ordered NiSi₀.₂₅Ge₀.₇₅ [Pm], +2% uniaxial strain along [010], other dimensions held by PBEsol → mean nearest-neighbor separation 2.319 Å, shortest Si–neighbor distance in the first coordination shell 2.267 Å, distance from silicon to the furthest atom in its first coordination sphere 2.436 Å